First-principles data

r2SCAN meta-GGA predicts that orthorhombic Ni6Ga3SiAs2 (Pmn21) has an average volume per atom of 13.1 Å³ per atom.
r2SCAN meta-GGA gives YMo2N5 (Cmce) a computed direct gap E_g^dir of 0.14 eV.
Measurements on ZrF4 (C2/c) find a density of 4.6 g/cm³ (289 K) and a cohesive energy of 5.85 eV per atom (heats of formation). r2SCAN meta-GGA gives ZrF4 (P21/c) a volumetric mass density of 4.62 g/cm³, an energy above the convex hull of competing phases of -1166 meV per atom and an atomisation energy per atom of 5.89 eV atom⁻¹.
optB86b-vdW gives rhombohedral GeSi2Te3 (R3m) a net spin moment of 0.00 μB/atom.
DFT (PBEsol) gives the tetragonal LaCoC (102) surface (P42/mmc) (alternative termination, non-spin-polarized) a γ_surf of 1.34 J/m^2.
r2SCAN meta-GGA predicts that trigonal Sc(BrO3)(SeO4) (P3) has a net spin moment of 0.00 μB/atom.
r2SCAN+rVV10 predicts that trigonal MnZn2Ga2P4 (P3m1) has a volumetric mass density of 4.41 g/cm³, an energy above the convex hull of competing phases of 27 meV per atom and an atomisation energy per atom of 3.42 eV atom⁻¹.
r2SCAN meta-GGA gives La2Mg3N4 (P21/c) a volumetric mass density of 4.82 g/cm³, an energy above the convex hull of competing phases of 92 meV per atom and an atomisation energy per atom of 4.67 eV atom⁻¹.
r2SCAN+rVV10 predicts that triclinic InAlNbSe5 (P-1) has a computed direct gap E_g^dir of 0.29 eV.
r2SCAN meta-GGA gives CaNF (C2/m) a maximum local magnetic moment of 0.33 Bohr magnetons, a μ_0M of 0.00 T and a magnetic energy difference ΔE = E_other − E_FM (lowest-energy other order) of -67 meV per magnetic atom.
r2SCAN+U gives triclinic Ni2HfO5 (P1) an average volume per atom of 10.5 Å³ per atom.
HSEsol gives tetragonal LiAlSnSe4 (I-4) an E_f of -0.86 eV atom⁻¹.
r2SCAN meta-GGA predicts that Zn3InGaN4 (P1) has a volumetric mass density of 6.14 g/cm³, an energy above the convex hull of competing phases of 24 meV per atom and an atomisation energy per atom of 3.36 eV atom⁻¹.
r2SCAN+U predicts that orthorhombic InMoO3 (Pnma) has a computed energy gap of 0.73 eV.
derived from r2SCAN and from the RPA on formation and cohesion (on r2SCAN's orbitals) predicts that cubic MgHfF6 (Fm-3m) has a formation energy difference (RPA − DFT) of 0.08 eV atom⁻¹.
r2SCAN meta-GGA predicts that BaCo2SnN2 (P-1) (remark: the magnetic order is undecided) has a net spin moment of 0.60 μB/atom.